Zr in P63/mmc, Co migration by the interstitial mechanism | RPBE on r2SCAN geometries (remark: the same calculation in r2SCAN missed its lab check; a lower path may be missing) | energy of the highest saddle above the substitutional guest 0.22 eV
Hf in P63/mmc, Cu migration by the interstitial mechanism | RPBE on r2SCAN geometries (remark: the same calculation in r2SCAN missed its lab check; a lower path may be missing) | energy of the highest saddle above the substitutional guest 2.11 eV
Ta in Im3̄m, diffusion of interstitial cobalt | RPBE on r2SCAN geometries (remark: the same calculation in r2SCAN missed its lab check) | energy of the highest saddle above the substitutional guest 2.43 eV
Nb in Im3̄m, diffusion of interstitial cobalt | PBEsol on r2SCAN geometries (remark: the same calculation in r2SCAN missed its lab check) | energy of the highest saddle above the substitutional guest 2.20 eV
Ti in P63/mmc, Co migration by the interstitial mechanism | RPBE on r2SCAN geometries (remark: the same calculation in r2SCAN missed its lab check; a lower path may be missing) | energy of the highest saddle above the substitutional guest 0.83 eV
W in Pm3̄n, diffusion of interstitial cobalt | RPBE on r2SCAN geometries (remark: the same calculation in r2SCAN missed its lab check) | energy of the highest saddle above the substitutional guest 4.53 eV